{"formula": "trigonal AgScS2", "sg": "No. 156", "xc": "AFQMC on cohesion (against r2SCAN)", "auxiliary-field quantum Monte Carlo correction to the cohesive energy [eV/atom]": -0.02}
{"formula": "Zn2GaSbN4", "sg": "I-4", "xc": "AFQMC on cohesion (against r2SCAN)", "auxiliary-field quantum Monte Carlo correction to the cohesive energy [eV/atom]": 0.05}
{"formula": "orthorhombic K2BC3N3", "sg": "No. 43", "xc": "AFQMC on cohesion (against r2SCAN)", "auxiliary-field quantum Monte Carlo correction to the cohesive energy [eV/atom]": -0.04}
{"formula": "Y4N2SeS2", "sg": "C2/m", "xc": "AFQMC on cohesion (against r2SCAN)", "auxiliary-field quantum Monte Carlo correction to the cohesive energy [eV/atom]": 0.13}
{"formula": "2H-WSeS", "sg": "P63mc", "xc": "AFQMC on cohesion (against r2SCAN+rVV10)", "auxiliary-field quantum Monte Carlo correction to the cohesive energy [eV/atom]": 0.15}
{"formula": "trigonal AlSi3C3N", "sg": "No. 156", "xc": "AFQMC on cohesion (against r2SCAN)", "auxiliary-field quantum Monte Carlo correction to the cohesive energy [eV/atom]": 0.02}
{"formula": "rhombohedral PbY2ZrO6", "sg": "No. 146", "xc": "AFQMC on cohesion (against r2SCAN)", "auxiliary-field quantum Monte Carlo correction to the cohesive energy [eV/atom]": 0.13}
{"formula": "MgGeO3 ilmenite", "xc": "AFQMC on cohesion (against r2SCAN)", "auxiliary-field quantum Monte Carlo correction to the cohesive energy [eV/atom]": 0.01}
{"formula": "monoclinic LiGeBO3", "sg": "No. 9", "xc": "AFQMC on cohesion (against r2SCAN)", "auxiliary-field quantum Monte Carlo correction to the cohesive energy [eV/atom]": -0.01}
{"formula": "hexagonal ScBeCF", "sg": "No. 186", "xc": "AFQMC on cohesion (against r2SCAN)", "auxiliary-field quantum Monte Carlo correction to the cohesive energy [eV/atom]": -0.16}
{"formula": "monoclinic ordered K0.5Li0.5O", "sg": "No. 11", "xc": "AFQMC on cohesion (against r2SCAN)", "auxiliary-field quantum Monte Carlo correction to the cohesive energy [eV/atom]": 0.01}
{"formula": "orthorhombic MgScZrN3", "sg": "No. 44", "xc": "AFQMC on cohesion (against r2SCAN)", "auxiliary-field quantum Monte Carlo correction to the cohesive energy [eV/atom]": 0.05}
{"formula": "trigonal Be5BO5N", "sg": "No. 156", "xc": "AFQMC on cohesion (against r2SCAN)", "auxiliary-field quantum Monte Carlo correction to the cohesive energy [eV/atom]": -0.11}
{"formula": "AgAsO3", "sg": "R-3", "xc": "AFQMC on cohesion (against r2SCAN)", "auxiliary-field quantum Monte Carlo correction to the cohesive energy [eV/atom]": 0.04}
{"formula": "trigonal AlGeO3", "sg": "No. 162", "xc": "AFQMC on cohesion (against r2SCAN)", "auxiliary-field quantum Monte Carlo correction to the cohesive energy [eV/atom]": 0.03}
{"formula": "monoclinic MoB2O6", "sg": "No. 8", "xc": "AFQMC on cohesion (against r2SCAN)", "auxiliary-field quantum Monte Carlo correction to the cohesive energy [eV/atom]": -0.12}
{"formula": "LiCuS", "sg": "F-43m", "xc": "AFQMC on cohesion (against r2SCAN+rVV10)", "auxiliary-field quantum Monte Carlo correction to the cohesive energy [eV/atom]": -0.11}
{"formula": "monoclinic Li3CuBeS3", "sg": "No. 8", "xc": "AFQMC on cohesion (against r2SCAN)", "auxiliary-field quantum Monte Carlo correction to the cohesive energy [eV/atom]": 0.04}
{"formula": "CdCN2", "sg": "R-3m", "xc": "AFQMC on cohesion (against r2SCAN)", "auxiliary-field quantum Monte Carlo correction to the cohesive energy [eV/atom]": -0.07}
{"formula": "orthorhombic Cs2S2", "sg": "No. 71", "xc": "AFQMC on cohesion (against r2SCAN+rVV10)", "auxiliary-field quantum Monte Carlo correction to the cohesive energy [eV/atom]": -0.04}
{"formula": "monoclinic CuBSeS", "sg": "No. 9", "xc": "AFQMC on cohesion (against r2SCAN)", "auxiliary-field quantum Monte Carlo correction to the cohesive energy [eV/atom]": -0.01}
{"formula": "K3Ag3As2", "sg": "R-3m", "xc": "AFQMC on cohesion (against r2SCAN+rVV10)", "auxiliary-field quantum Monte Carlo correction to the cohesive energy [eV/atom]": -0.21}
{"formula": "Be4AlO4N", "sg": "P3m1", "xc": "AFQMC on cohesion (against r2SCAN)", "auxiliary-field quantum Monte Carlo correction to the cohesive energy [eV/atom]": -0.10}
{"formula": "tetragonal NaAsN2", "sg": "No. 122", "xc": "AFQMC on cohesion (against r2SCAN)", "auxiliary-field quantum Monte Carlo correction to the cohesive energy [eV/atom]": 0.10}